Calculated properties

| Formula | Symmetry | Case | Functional | Cell volume per atom [A^3/atom] |
|---|---|---|---|---|
| InSbO3 | R3m | at 3 GPa | r2SCAN | 15 |
| La$_{2}$PtNiZn$_{4}$ | #38 | - | HSE06 | 20 |